## cubic CoAl (Pm-3m), S interstitial defect, p(S2) = 1 bar, compound formation neglected
RPBE on rescaled r²SCAN geometries results
remark: not checked against measurements; run without spin, though r2SCAN would give the crystal moments; the small cell strains the interstitial, raising its energy
base-10 logarithm of the solid solubility of sulfur at 100 °C in atoms per matrix atom: -68.1
base-10 logarithm of the solid solubility of sulfur at 400 °C in atoms per matrix atom: -39.8
base-10 logarithm of the solid solubility of sulfur at 800 °C in atoms per matrix atom: -26.6

## cubic Cu (Fm-3m), S–vacancy complex, equilibrium vacancies, 1 bar S2, compound formation excluded
PBEsol on rescaled r²SCAN geometries results
remark: not checked against measurements; beyond the dilute limit, so only a formal value
base-10 logarithm of the solid solubility of sulfur at 100 °C in atoms per matrix atom: -1.2

## cubic RuSi (Pm-3m), S interstitial defect, p(S2) = 1 bar, compound formation neglected
RPBE on rescaled r²SCAN geometries results
remark: not checked against measurements; the small cell strains the interstitial, raising its energy
base-10 logarithm of the solid solubility of sulfur at 100 °C in atoms per matrix atom: -83.3
base-10 logarithm of the solid solubility of sulfur at 400 °C in atoms per matrix atom: -48.1
base-10 logarithm of the solid solubility of sulfur at 800 °C in atoms per matrix atom: -31.8

## tetragonal TiAl (P4/mmm), S interstitial defect, in 1 bar H2S + 1 bar H2, provided no compound precipitates
RPBE on rescaled r²SCAN geometries results
remark: not checked against measurements; run without spin, though r2SCAN would give the crystal moments
base-10 logarithm of the solid solubility of sulfur at 100 °C in atoms per matrix atom: -14.4
base-10 logarithm of the solid solubility of sulfur at 400 °C in atoms per matrix atom: -9.4
base-10 logarithm of the solid solubility of sulfur at 800 °C in atoms per matrix atom: -7.0

## cubic W (Im-3m), S–vacancy complex, vacancies in thermal equilibrium, H2S and H2 partial pressures of 1 bar each, neglecting compound formation
PBEsol on rescaled r²SCAN geometries results
remark: not checked against measurements
base-10 logarithm of the solid solubility of sulfur at 100 °C in atoms per matrix atom: -30.5
base-10 logarithm of the solid solubility of sulfur at 400 °C in atoms per matrix atom: -17.5
base-10 logarithm of the solid solubility of sulfur at 800 °C in atoms per matrix atom: -11.3

## cubic NiAl (Pm-3m), S interstitial defect, in 1 bar H2S + 1 bar H2, provided no compound precipitates
DFT (r2SCAN) results
remark: not checked against measurements
base-10 logarithm of the solid solubility of sulfur at 100 °C in atoms per matrix atom: -61.6
base-10 logarithm of the solid solubility of sulfur at 400 °C in atoms per matrix atom: -34.9
base-10 logarithm of the solid solubility of sulfur at 800 °C in atoms per matrix atom: -22.4

## cubic Ir (Fm-3m), S–vacancy complex, vacancies in thermal equilibrium, H2S and H2 partial pressures of 1 bar each, neglecting compound formation
PBEsol on rescaled r²SCAN geometries results
remark: not checked against measurements
base-10 logarithm of the solid solubility of sulfur at 100 °C in atoms per matrix atom: -33.3
base-10 logarithm of the solid solubility of sulfur at 400 °C in atoms per matrix atom: -19.1
base-10 logarithm of the solid solubility of sulfur at 800 °C in atoms per matrix atom: -12.4